* CNH2* → CNH* + H* on the Si-terminated NiSi2(111) surface: harmonic transition-state theory on rev-vdW-DF2 (remark: this method missed its lab check on barriers) log10 of the forward rate constant in s⁻¹ (200 °C) 5.7, log10 of the forward rate constant in s⁻¹ (300 °C) 6.9, log10 of the forward rate constant in s⁻¹ (400 °C) 7.8, log10 of the backward rate constant in s⁻¹ (300 °C, per site at unit coverages) 4.7